Simulation summary

initially bare amorphous HfO2, then modified (O replaced by 2 F: 0.8 per nm²), recoil ejection of HfF from the surface, kick along the outward normal to the group HfF as a whole with ligands that it shared with its neighbours, which has 5 Hf-O and 1 F-Hf bonds to the surface and whose Hf lies 1.08 Å below the highest atom, 1.19 nm² cell at 0 K, one trajectory after a recoil of 20.49 eV, the departing fragment being the kicked atoms with any ligands that hung on them, less any that have broken away by r2SCAN molecular dynamics (remark: a learned potential made the glass) → kinetic energy associated with the fragment's normal velocity at 13.28 fs 17.98 eV, kinetic energy associated with the fragment's normal velocity at 24.21 fs 15.59 eV, kinetic energy associated with the fragment's normal velocity at 37.84 fs 13.19 eV, kinetic energy associated with the fragment's normal velocity at 51.91 fs 11.20 eV, kinetic energy associated with the fragment's normal velocity at 67.86 fs 9.49 eV, kinetic energy associated with the fragment's normal velocity at 85.69 fs 6.59 eV